First-principles data

Crystal, Case, Method, Remark, Result
protonolysis reaction AlH(CH3)(NH2)(g) + NH3(g) → AlH(NH2)2(g) + CH4(g), -, transition-state theory with Eckart tunneling on ωB97M-V//ωB97X-D3(BJ), this method missed its lab check on rates, base-10 logarithm of the limiting high-pressure rate constant k∞ in cm³ molecule⁻¹ s⁻¹ at 100 °C -18.6; base-10 logarithm of the limiting high-pressure rate constant k∞ in cm³ molecule⁻¹ s⁻¹ at 200 °C -17.5; base-10 logarithm of the limiting high-pressure rate constant k∞ in cm³ molecule⁻¹ s⁻¹ at 300 °C -16.7; base-10 logarithm of the limiting high-pressure rate constant k∞ in cm³ molecule⁻¹ s⁻¹ at 400 °C -16.1
gas-phase ligand exchange Ti(N(CH3)2)2Cl2 + Al(CH3)3 → Ti(N(CH3)2)(CH3)Cl2 + Al(N(CH3)2)(CH3)2, -, transition-state theory with Eckart tunneling on PW6B95-D3(BJ)//ωB97X-D3(BJ), "not checked against measurements; overstated, as the saddle lies below the reactants", base-10 logarithm of the limiting high-pressure rate constant k∞ in cm³ molecule⁻¹ s⁻¹ at 100 °C -16.5; base-10 logarithm of the limiting high-pressure rate constant k∞ in cm³ molecule⁻¹ s⁻¹ at 200 °C -16.3; base-10 logarithm of the limiting high-pressure rate constant k∞ in cm³ molecule⁻¹ s⁻¹ at 300 °C -16.2; base-10 logarithm of the limiting high-pressure rate constant k∞ in cm³ molecule⁻¹ s⁻¹ at 400 °C -16.0
gas-phase abstraction reaction of Zn(C2H5)2 with NH2 to give Zn(C2H4)(C2H5) and NH3, -, transition-state theory with Eckart tunneling on ωB97M-V//ωB97X-D3(BJ), "overstated, as the saddle lies below the reactants", base-10 logarithm of the limiting high-pressure rate constant k∞ in cm³ molecule⁻¹ s⁻¹ at 100 °C -10.9; base-10 logarithm of the limiting high-pressure rate constant k∞ in cm³ molecule⁻¹ s⁻¹ at 200 °C -11.4; base-10 logarithm of the limiting high-pressure rate constant k∞ in cm³ molecule⁻¹ s⁻¹ at 300 °C -11.7; base-10 logarithm of the limiting high-pressure rate constant k∞ in cm³ molecule⁻¹ s⁻¹ at 400 °C -11.9
protonolysis reaction GaF3(g) + PH3(g) → Ga(PH2)F2(g) + HF(g), -, transition-state theory with Eckart tunneling on CCSD(T)//ωB97X-D3(BJ), "the same calculation in ωB97M-V missed its lab check on rates; its basis overbinds saddles with such heavy atoms, so the barrier is probably too low", base-10 logarithm of the limiting high-pressure rate constant k∞ in cm³ molecule⁻¹ s⁻¹ at 100 °C -19.4; base-10 logarithm of the limiting high-pressure rate constant k∞ in cm³ molecule⁻¹ s⁻¹ at 200 °C -18.1; base-10 logarithm of the limiting high-pressure rate constant k∞ in cm³ molecule⁻¹ s⁻¹ at 300 °C -17.2; base-10 logarithm of the limiting high-pressure rate constant k∞ in cm³ molecule⁻¹ s⁻¹ at 400 °C -16.5
the gas-phase protolysis Si(CH3)3(N(CH3)2) + CH3SH → Si(CH3)3(SCH3) + HN(CH3)2, -, transition-state theory with Eckart tunneling on PBE0-D3(BJ)//ωB97X-D3(BJ), "the same calculation in ωB97M-V missed its lab check on rates; part of the path wasn't followed, so the barrier may be higher", base-10 logarithm of the limiting high-pressure rate constant k∞ in cm³ molecule⁻¹ s⁻¹ at 100 °C -26.3; base-10 logarithm of the limiting high-pressure rate constant k∞ in cm³ molecule⁻¹ s⁻¹ at 200 °C -24.0; base-10 logarithm of the limiting high-pressure rate constant k∞ in cm³ molecule⁻¹ s⁻¹ at 300 °C -22.5; base-10 logarithm of the limiting high-pressure rate constant k∞ in cm³ molecule⁻¹ s⁻¹ at 400 °C -21.5
the gas-phase protolysis W(NH2)3Cl3 + NH3 → W(NH2)4Cl2 + HCl, -, transition-state theory with Eckart tunneling on CCSD(T)//ωB97X-D3(BJ) (ωB97X-V for some structures), "the same calculation in ωB97M-V missed its lab check on rates; its basis overbinds saddles with such heavy atoms, so the barrier is probably too low", base-10 logarithm of the limiting high-pressure rate constant k∞ in cm³ molecule⁻¹ s⁻¹ at 100 °C -17.5; base-10 logarithm of the limiting high-pressure rate constant k∞ in cm³ molecule⁻¹ s⁻¹ at 200 °C -16.6; base-10 logarithm of the limiting high-pressure rate constant k∞ in cm³ molecule⁻¹ s⁻¹ at 300 °C -16.1; base-10 logarithm of the limiting high-pressure rate constant k∞ in cm³ molecule⁻¹ s⁻¹ at 400 °C -15.7
the gas-phase ligand exchange AlH2F + SiH4 → AlH3 + SiH3F, -, transition-state theory with Eckart tunneling on PBE0-D3(BJ)//ωB97X-D3(BJ), not checked against measurements, base-10 logarithm of the limiting high-pressure rate constant k∞ in cm³ molecule⁻¹ s⁻¹ at 100 °C -19.8; base-10 logarithm of the limiting high-pressure rate constant k∞ in cm³ molecule⁻¹ s⁻¹ at 200 °C -18.2; base-10 logarithm of the limiting high-pressure rate constant k∞ in cm³ molecule⁻¹ s⁻¹ at 300 °C -17.2; base-10 logarithm of the limiting high-pressure rate constant k∞ in cm³ molecule⁻¹ s⁻¹ at 400 °C -16.5
the gas-phase oxidative addition Rh(acac)(cod) + SiH2Cl2 → Rh(SiH2Cl)(acac)(cod)Cl, "acac: acetylacetonate, cod: 1,5-cyclooctadiene", transition-state theory with Eckart tunneling on PBE0-D3(BJ)//ωB97X-D3(BJ), the same calculation in ωB97M-V missed its lab check on rates; a lower saddle may exist; may be far slower at low pressure, base-10 logarithm of the limiting high-pressure rate constant k∞ in cm³ molecule⁻¹ s⁻¹ at 100 °C -24.8; base-10 logarithm of the limiting high-pressure rate constant k∞ in cm³ molecule⁻¹ s⁻¹ at 200 °C -22.9; base-10 logarithm of the limiting high-pressure rate constant k∞ in cm³ molecule⁻¹ s⁻¹ at 300 °C -21.7; base-10 logarithm of the limiting high-pressure rate constant k∞ in cm³ molecule⁻¹ s⁻¹ at 400 °C -20.7
vapor-phase ligand metathesis of SnCl4 with SiF4 giving SnCl3F and SiClF3, -, transition-state theory with Eckart tunneling on ωB97M-V//ωB97X-D3(BJ), not checked against measurements, base-10 logarithm of the limiting high-pressure rate constant k∞ in cm³ molecule⁻¹ s⁻¹ at 100 °C -31.3; base-10 logarithm of the limiting high-pressure rate constant k∞ in cm³ molecule⁻¹ s⁻¹ at 200 °C -27.7; base-10 logarithm of the limiting high-pressure rate constant k∞ in cm³ molecule⁻¹ s⁻¹ at 300 °C -25.2; base-10 logarithm of the limiting high-pressure rate constant k∞ in cm³ molecule⁻¹ s⁻¹ at 400 °C -23.5
vapor-phase ligand metathesis of SiH2Br2 with AlH3 giving SiH3Br and AlH2Br, -, transition-state theory with Eckart tunneling on PBE0-D3(BJ)//ωB97X-D3(BJ), "not checked against measurements; overstated, as the saddle lies below the reactants", base-10 logarithm of the limiting high-pressure rate constant k∞ in cm³ molecule⁻¹ s⁻¹ at 100 °C -12.0; base-10 logarithm of the limiting high-pressure rate constant k∞ in cm³ molecule⁻¹ s⁻¹ at 200 °C -12.2; base-10 logarithm of the limiting high-pressure rate constant k∞ in cm³ molecule⁻¹ s⁻¹ at 300 °C -12.4; base-10 logarithm of the limiting high-pressure rate constant k∞ in cm³ molecule⁻¹ s⁻¹ at 400 °C -12.5
the gas-phase insertion SiH(CH3)3 + GeH2 → CH3GeH2SiH(CH3)CH3, -, transition-state theory with Eckart tunneling on PBE0-D3(BJ)//ωB97X-D3(BJ), the same calculation in ωB97M-V missed its lab check on rates; may be far slower at low pressure, base-10 logarithm of the limiting high-pressure rate constant k∞ in cm³ molecule⁻¹ s⁻¹ at 100 °C -21.6; base-10 logarithm of the limiting high-pressure rate constant k∞ in cm³ molecule⁻¹ s⁻¹ at 200 °C -20.0; base-10 logarithm of the limiting high-pressure rate constant k∞ in cm³ molecule⁻¹ s⁻¹ at 300 °C -18.9; base-10 logarithm of the limiting high-pressure rate constant k∞ in cm³ molecule⁻¹ s⁻¹ at 400 °C -18.1
gas-phase protolysis Pt(MeCp)(CH3)3 + CH3C(O)OH → Pt(CH3C(O)O)(CH3)3 + MeCpH, MeCpH: 1-methylcyclopentadiene, transition-state theory with Eckart tunneling on r²SCAN-D4//ωB97X-D3(BJ), "the same calculation in ωB97M-V missed its lab check on rates; part of the path wasn't followed, so the barrier may be higher", base-10 logarithm of the limiting high-pressure rate constant k∞ in cm³ molecule⁻¹ s⁻¹ at 100 °C -21.2; base-10 logarithm of the limiting high-pressure rate constant k∞ in cm³ molecule⁻¹ s⁻¹ at 200 °C -20.0; base-10 logarithm of the limiting high-pressure rate constant k∞ in cm³ molecule⁻¹ s⁻¹ at 300 °C -19.1; base-10 logarithm of the limiting high-pressure rate constant k∞ in cm³ molecule⁻¹ s⁻¹ at 400 °C -18.5
the gas-phase ligand exchange Si(CH3)4 + GeH4 → SiH(CH3)3 + GeH3CH3, -, transition-state theory with Eckart tunneling on PW6B95-D3(BJ)//ωB97X-D3(BJ), not checked against measurements, base-10 logarithm of the limiting high-pressure rate constant k∞ in cm³ molecule⁻¹ s⁻¹ at 100 °C -59.2; base-10 logarithm of the limiting high-pressure rate constant k∞ in cm³ molecule⁻¹ s⁻¹ at 200 °C -49.4; base-10 logarithm of the limiting high-pressure rate constant k∞ in cm³ molecule⁻¹ s⁻¹ at 300 °C -43.0; base-10 logarithm of the limiting high-pressure rate constant k∞ in cm³ molecule⁻¹ s⁻¹ at 400 °C -38.5
gas-phase protolysis Ti(CH3)2Cp2 + N2H4 → Ti(NH2NH)(CH3)Cp2 + CH4, -, transition-state theory with Eckart tunneling on PW6B95-D3(BJ)//ωB97X-D3(BJ), the same calculation in ωB97M-V missed its lab check on rates, base-10 logarithm of the limiting high-pressure rate constant k∞ in cm³ molecule⁻¹ s⁻¹ at 100 °C -28.3; base-10 logarithm of the limiting high-pressure rate constant k∞ in cm³ molecule⁻¹ s⁻¹ at 200 °C -25.7; base-10 logarithm of the limiting high-pressure rate constant k∞ in cm³ molecule⁻¹ s⁻¹ at 300 °C -23.8; base-10 logarithm of the limiting high-pressure rate constant k∞ in cm³ molecule⁻¹ s⁻¹ at 400 °C -22.5
gas-phase abstraction reaction of IrH(PF3)4 with NH2 to give Ir(PF3)4 and NH3, -, transition-state theory with Eckart tunneling on PW6B95-D3(BJ)//ωB97X-D3(BJ), "not checked against measurements; overstated, as the saddle lies below the reactants; strong spin-orbit coupling is left out", base-10 logarithm of the limiting high-pressure rate constant k∞ in cm³ molecule⁻¹ s⁻¹ at 100 °C -12.5; base-10 logarithm of the limiting high-pressure rate constant k∞ in cm³ molecule⁻¹ s⁻¹ at 200 °C -12.7; base-10 logarithm of the limiting high-pressure rate constant k∞ in cm³ molecule⁻¹ s⁻¹ at 300 °C -12.7; base-10 logarithm of the limiting high-pressure rate constant k∞ in cm³ molecule⁻¹ s⁻¹ at 400 °C -12.8
protonolysis reaction SiHClF2(g) + HF(g) → SiHF3(g) + HCl(g), -, transition-state theory with Eckart tunneling on PBE0-D3(BJ)//ωB97X-D3(BJ), the same calculation in ωB97M-V missed its lab check on rates, base-10 logarithm of the limiting high-pressure rate constant k∞ in cm³ molecule⁻¹ s⁻¹ at 100 °C -26.6; base-10 logarithm of the limiting high-pressure rate constant k∞ in cm³ molecule⁻¹ s⁻¹ at 200 °C -23.8; base-10 logarithm of the limiting high-pressure rate constant k∞ in cm³ molecule⁻¹ s⁻¹ at 300 °C -21.9; base-10 logarithm of the limiting high-pressure rate constant k∞ in cm³ molecule⁻¹ s⁻¹ at 400 °C -20.6
gas-phase addition of H2S to rhodium mono(acetylacetonate) affording RhH(acac)(SH), acac: acetylacetonate, transition-state theory with Eckart tunneling on PW6B95-D3(BJ)//ωB97X-D3(BJ), "the same calculation in ωB97M-V missed its lab check on rates; in ωB97M-V at 300 °C it's limited by collisions, so only an upper bound; a ground state's spin is unsure; needs a change of spin, so may be far slower; overstated, as the saddle lies below the reactants; may be far slower at low pressure", "log10 k (k in cm³ molecule⁻¹ s⁻¹, 100 °C, singlet path, high-pressure limit) -9.4; log10 k (k in cm³ molecule⁻¹ s⁻¹, 200 °C, singlet path, high-pressure limit) -9.3; log10 k (k in cm³ molecule⁻¹ s⁻¹, 300 °C, singlet path, high-pressure limit) -9.3; log10 k (k in cm³ molecule⁻¹ s⁻¹, 400 °C, singlet path, high-pressure limit) -9.3"
gas-phase abstraction Sc(acac)3 + CH3 → Sc(CH3C(O)CHC(CH2)O)(acac)2 + CH4, acac: acetylacetonate, transition-state theory with Eckart tunneling on r²SCAN-D4//ωB97X-D3(BJ), not checked against measurements, base-10 logarithm of the limiting high-pressure rate constant k∞ in cm³ molecule⁻¹ s⁻¹ at 100 °C -15.5; base-10 logarithm of the limiting high-pressure rate constant k∞ in cm³ molecule⁻¹ s⁻¹ at 200 °C -15.1; base-10 logarithm of the limiting high-pressure rate constant k∞ in cm³ molecule⁻¹ s⁻¹ at 300 °C -14.8; base-10 logarithm of the limiting high-pressure rate constant k∞ in cm³ molecule⁻¹ s⁻¹ at 400 °C -14.5
vapor-phase ligand metathesis of CuI with SiCl4 giving CuCl and SiCl3I, -, transition-state theory with Eckart tunneling on ωB97M-V//ωB97X-D3(BJ), not checked against measurements, base-10 logarithm of the limiting high-pressure rate constant k∞ in cm³ molecule⁻¹ s⁻¹ at 100 °C -22.2; base-10 logarithm of the limiting high-pressure rate constant k∞ in cm³ molecule⁻¹ s⁻¹ at 200 °C -20.4; base-10 logarithm of the limiting high-pressure rate constant k∞ in cm³ molecule⁻¹ s⁻¹ at 300 °C -19.2; base-10 logarithm of the limiting high-pressure rate constant k∞ in cm³ molecule⁻¹ s⁻¹ at 400 °C -18.3
gas-phase protolysis NiCp2 + HBr → NiCpBr + CpH, -, transition-state theory with Eckart tunneling on r²SCAN-D4//ωB97X-D3(BJ), "the same calculation in ωB97M-V missed its lab check on rates; part of the path wasn't followed, so the barrier may be higher", base-10 logarithm of the limiting high-pressure rate constant k∞ in cm³ molecule⁻¹ s⁻¹ at 100 °C -19.7; base-10 logarithm of the limiting high-pressure rate constant k∞ in cm³ molecule⁻¹ s⁻¹ at 200 °C -18.2; base-10 logarithm of the limiting high-pressure rate constant k∞ in cm³ molecule⁻¹ s⁻¹ at 300 °C -17.2; base-10 logarithm of the limiting high-pressure rate constant k∞ in cm³ molecule⁻¹ s⁻¹ at 400 °C -16.5
the gas-phase ligand exchange Sn(CH3)4 + Zn(C2H5)2 → Sn(C2H5)(CH3)3 + Zn(C2H5)(CH3), -, transition-state theory with Eckart tunneling on ωB97M-V//ωB97X-D3(BJ), not checked against measurements, base-10 logarithm of the limiting high-pressure rate constant k∞ in cm³ molecule⁻¹ s⁻¹ at 100 °C -34.2; base-10 logarithm of the limiting high-pressure rate constant k∞ in cm³ molecule⁻¹ s⁻¹ at 200 °C -30.2; base-10 logarithm of the limiting high-pressure rate constant k∞ in cm³ molecule⁻¹ s⁻¹ at 300 °C -27.6; base-10 logarithm of the limiting high-pressure rate constant k∞ in cm³ molecule⁻¹ s⁻¹ at 400 °C -25.7
the gas-phase insertion SiH(CH3)3 + SiCl2 → CH3Si(CH3)2SiHCl2, -, transition-state theory with Eckart tunneling on PBE0-D3(BJ)//ωB97X-D3(BJ), the same calculation in ωB97M-V missed its lab check on rates; may be far slower at low pressure, base-10 logarithm of the limiting high-pressure rate constant k∞ in cm³ molecule⁻¹ s⁻¹ at 100 °C -18.6; base-10 logarithm of the limiting high-pressure rate constant k∞ in cm³ molecule⁻¹ s⁻¹ at 200 °C -17.8; base-10 logarithm of the limiting high-pressure rate constant k∞ in cm³ molecule⁻¹ s⁻¹ at 300 °C -17.2; base-10 logarithm of the limiting high-pressure rate constant k∞ in cm³ molecule⁻¹ s⁻¹ at 400 °C -16.8
gas-phase reaction Hf(CH3)2Cp2 + SiCl(OSiH3)3 → Hf(CH3)2CpCl + Si(OSiH3)3(cyclo[CHCHCHCHCH]), second reactant: a molecular model of a chloride; surface modeled: silica, transition-state theory with Eckart tunneling on PBE0-D3(BJ)//ωB97X-D3(BJ), not checked against measurements, base-10 logarithm of the limiting high-pressure rate constant k∞ in cm³ molecule⁻¹ s⁻¹ at 100 °C -38.2; base-10 logarithm of the limiting high-pressure rate constant k∞ in cm³ molecule⁻¹ s⁻¹ at 200 °C -33.8; base-10 logarithm of the limiting high-pressure rate constant k∞ in cm³ molecule⁻¹ s⁻¹ at 300 °C -30.9; base-10 logarithm of the limiting high-pressure rate constant k∞ in cm³ molecule⁻¹ s⁻¹ at 400 °C -28.8
gas-phase oxygen atom transfer reaction RuCl4 + N2O → RuOCl4 + N2, -, transition-state theory with Eckart tunneling on PW6B95-D3(BJ)//ωB97X-D3(BJ), the same calculation in ωB97M-V missed its lab check on rates; a ground state's spin is unsure; spin-contaminated; a far lower saddle may exist, base-10 logarithm of the limiting high-pressure rate constant k∞ in cm³ molecule⁻¹ s⁻¹ at 100 °C -35.8; base-10 logarithm of the limiting high-pressure rate constant k∞ in cm³ molecule⁻¹ s⁻¹ at 200 °C -30.9; base-10 logarithm of the limiting high-pressure rate constant k∞ in cm³ molecule⁻¹ s⁻¹ at 300 °C -27.7; base-10 logarithm of the limiting high-pressure rate constant k∞ in cm³ molecule⁻¹ s⁻¹ at 400 °C -25.4